Computed values

Task: estimate the r2SCAN meta-GGA result for LaRh5SnP2 (No. 123).
Answer: dip position in the reflection spectrum 620 nm and reflectivity at the dip 48 %

Q: What does r2SCAN meta-GGA give for apatite-type Ba5Os3O15Cl?
A: The shear elastic modulus is 24.2 GPa, the Young's modulus is 63.4 GPa, the ν is 0.31, the calculated density is 6.24 g/cm^3, the bulk modulus −V(∂P/∂V) is 55.7 GPa and the universal elastic anisotropy index is 0.06.
In experiments on it, the density is 6.29 g/cm³ (apatite).

Q: What does HSE06 hybrid DFT give for C11H11BrO2S (No. 9)?
A: The calculated smallest direct band-gap energy Eg,dir is 4.46 eV and the calculated band gap including spin-orbit coupling is 4.46 eV.

Task: estimate the r2SCAN meta-GGA result for Ni2BiTe (Pbcm).
Answer: volume-normalized absorption cross section of a small nanosphere in water (400–700 nm) 19 μm²/μm³ and volume-normalized absorption cross section of a small nanosphere in water (700–1350 nm) 3.8 μm²/μm³

Task: estimate the r²SCAN+U result for Mn3Cr2Si3O12 (No. 230).
Answer: bandgap pressure coefficient αP 6.8 meV/GPa, calculated change in band gap per unit volumetric strain -1.15 eV, calculated direct-gap volume deformation potential aV -1.19 eV, normalized volume derivative of the magnetic moment, (V/M)(dM/dV) 0.03 and bulk modulus −V(∂P/∂V) 169 GPa

Q: What does r2SCAN meta-GGA give for NaMoSbO5 (No. 14)?
A: The elastic constant C44 is 23.8 GPa, the elastic constant C55 is 15.2 GPa, the elastic constant C66 is 27.1 GPa, the elastic constant C15 is 2.8 GPa, the elastic constant C25 is 8.8 GPa and the elastic constant C35 is -4.5 GPa.

Task: estimate the r2SCAN meta-GGA result for sodium thioarsenate (No. 114).
Answer: electron effective mass 0.66 m_0

Task: estimate the r2SCAN meta-GGA result for La5Ag2 (C2/c).
Answer: electric field gradient Vzz at Ag -4.29 ×10²¹ V/m² and Ag-site field-gradient asymmetry parameter 0.51

Task: estimate the r2SCAN meta-GGA result for YCoNiB2 (No. 119).
Answer: electric field gradient Vzz at Ni -0.30 ×10²¹ V/m², Ni-site field-gradient asymmetry parameter 0.00, size of the Ni NMR quadrupolar coupling CQ 1.17 MHz, highest Ni NQR frequency 0.586 MHz, electric field gradient Vzz at B 0.80 ×10²¹ V/m² and B-site field-gradient asymmetry parameter 0.42

Task: estimate the r2SCAN meta-GGA result for Rb3LiTi7O16 (No. 1).
Answer: shortest Ti–O bond length 1.71 angstrom, shortest Li–O bond length 2.04 angstrom and shortest Rb–O bond length 2.76 angstrom

Task: estimate the r2SCAN meta-GGA result for Y2Co3 (No. 71).
Answer: bulk modulus B0 94 GPa

Q: What does r2SCAN meta-GGA give for La7Rh5In6Ge3 (No. 174)?
A: The Bader volume averaged over La sites is 23.1 Å3, the Bader volume averaged over Rh sites is 23.7 Å3, the Bader volume averaged over In sites is 26.1 Å3 and the Bader volume averaged over Ge sites is 23.7 Å3.

Task: estimate the r2SCAN meta-GGA result for CoNi2Sn4 (No. 12).
Answer: unscreened free-carrier plasma energy ħω_p 4.68 eV, smallest principal value of unscreened ħω_p 3.20 eV, energy of the lowest plasmon mode 15.38 eV, absorptance averaged over the solar spectrum in the opaque limit 43 %, visible light transmission (VLT) through a 10 nm film 24 % and hyperbolic window width 0.00 eV

Q: What does r2SCAN meta-GGA give for Mn2Ni3Ga (No. 164)?
A: The Bader volume averaged over Mn sites is 10.8 Å3, the Bader volume averaged over Ni sites is 13.0 Å3 and the Bader volume averaged over Ga sites is 12.6 Å3.

Q: What does HSE06 hybrid DFT give for TiVS4 (No. 12)?
A: The calculated bandgap is 0.00 eV.

Task: estimate the r²SCAN+U+rVV10 result for BaAgMnCl6 (No. 163).
Answer: Cl 3p electron count per atom (filled states) 5.6 and Cl 3p-band center vs. EF (occupied states) -2.42 eV